First-principles data

Mg at the fcc Cu Σ19(331)[1-10] symmetric tilt grain boundary, on the most open Cu site of the GB, 1 solute/1.11 nm²
functional: DFT-r2SCAN
remark: this method missed its lab check
segregation energy from substitutional solution in bulk copper (negative when the solute is bound): -0.29 eV